DFT results

Calculations on a short-circuited bottom SrRuO3(001) (SrO-terminated) / tetragonal P4mm PbTiO3(001) / top Ag(001) capacitor (17 cation planes, TiO2-terminated, cubic perovskite SrRuO3 and fcc Ag electrodes strained to the film, abrupt single-domain model, P down, away from the top interface) with r²SCAN+rVV10 (remark: not checked against measurements; the top electrode is strained by up to 5.0%) yield an out-of-plane strain in the film's middle (relative to the bulk at the same in-plane lattice) of -2.7 %.
Calculations on the reaction O-AlMe2* + glycol → O-AlMe(OCH2CH2OH)* + CH4 (co-reactant's ligand exchange; following O-H* + AlMe3 → O-AlMe2* + CH4; the grafted Al is bonded to one O and one OH of the surface) on α-cristobalite SiO2(101) with a single-silanol surface concentration of 4.9 × 10¹⁴ cm⁻² (1.63 nm² supercell) with RPBE//r²SCAN+rVV10 (remark: not checked against measurements; includes a rearrangement of the surface) yield an adsorption energy before reaction (negative if bound) of -0.66 eV.
Calculations on an adlayer of dmap on Al/Cu-terminated η2-CuAl(001) (axes b < c < a) (1.48 nm² cell, dmap: 1-dimethylamino-2-propoxide) with rev-vdW-DF2 (remark: lies above a mixture of thinner and denser layers in rev-vdW-DF2) yield a work function (3.4 per nm²) of 3.00 eV and a mean Bader charge per adsorbate (3.4 per nm²) of -0.91 e.
Calculations on one impact of a neutral 50 eV Ar atom on bare Cu(111) surface (approach at 55° from perpendicular, extrapolated incoming path passing two first-layer Cu atoms at 1.26 and 0.38 Å, target temperature 0 K, depth increasing inward from the highest host atom) with r²SCAN molecular dynamics (remark: one trajectory, not a mean) yield a gain in potential energy (at 129.7 fs) of 7.21 eV and a gain in potential energy (at 171.6 fs) of 5.28 eV.